DFT results

With ωB97M-V//r²SCAN+rVV10, we obtain for benzaldehyde adsorbed on amorphous SiO2 with 4.1 Si-CH3 per nm² (coverage 0.69 per nm², intact) (remark: not checked against measurements; one small patch, and a learned potential made the glass; at best metastable, as a reacted form is lower in r2SCAN+rVV10) an E_slab+ads − E_slab − E_ads,free of -0.85 eV.